Computed values

Q: What does r2SCAN+D3(BJ)+SOC give for a Mg-on-Tl substitution (MgTl) in Tl<sub>2</sub>Hg<sub>3</sub>Se<sub>4</sub> (space group C2/c, no. 15) (1 in 8) (remark: doubtful: it includes the strain energy of another functional's geometry)?
A: The substitution energy is -0.37 eV.

Task: estimate the PET-OMat-S (machine-learned potential) result for a Sb-on-Cd substitution (SbCd) (site 1 of 2) in ordered Cd<sub>0.5</sub>Zn<sub>0.5</sub>S<sub>0.75</sub>Se<sub>0.25</sub> (space group R3m, no. 160) (1 in 8) (remark: doubtful: the cell's symmetry or starting geometry may have kept it from a lower structure).
Answer: substitution energy 2.39 eV

Task: estimate the optB88-vdW result for Cu substituting for Ni (site 2 of 7) in PtNi7Ge5Si3 (space group Pm) (1 in 14) (remark: doubtful: it includes the strain energy of another functional's geometry).
Answer: substitution energy 1.01 eV

Task: estimate the DFT (LDA) result for a Bi-on-Sb substitution (BiSb) (site 2 of 3) in SbS (space group P-3m1, no. 164) (1 in 18) (remark: doubtful: it includes the strain energy of another functional's geometry).
Answer: substitution energy -0.03 eV

Q: What does TPSS give for Mn substituting for B in zinc-blende BP (space group F-43m) (1 in 27) (remark: doubtful: it includes the strain energy of another functional's geometry)?
A: The substitution energy is 3.00 eV.

Q: What does DFT-PBEsol give for a Pd-on-Co substitution (PdCo) in Ni2In-type MnCoGe (1 in 12)?
A: The substitution energy is 0.21 eV.

Task: estimate the SCAN result for an Au-on-Pt substitution (AuPt) in MgLaPt (space group P4/nmm, no. 129) (1 in 8) (remark: doubtful: it includes the strain energy of another functional's geometry).
Answer: substitution energy 0.71 eV

Task: estimate the hybrid DFT (HSE06) result for a Sr-on-Ba substitution (SrBa) (next to 6 Ba, 3 Pt and 4 Si) in Ba<sub>2</sub>PtSi (space group Amm2, no. 38) (1 in 16) (remark: doubtful: it includes the strain energy of another functional's geometry).
Answer: substitution energy 0.00 eV